Simulation summary

compound & symmetry & system & theory & result \\
\hline
As1 Cu2 K4 Sb1 & No. 38 & -1% uniaxial strain along [100] & DD-RSH-CAM & calculated min. direct gap 2.208 eV \\
C4 N5 Se3 & No. 2 & - & optPBE-vdW & calculated bandgap 0.00 eV \\